First-principles data

KLi3H4Se4 (space group No. 3) was studied in DFT (r2SCAN), where its m_e* equals 0.41 mₑ.
SrCuSF (space group No. 129) was studied in HSEsol, where its m_e* equals 0.33 mₑ.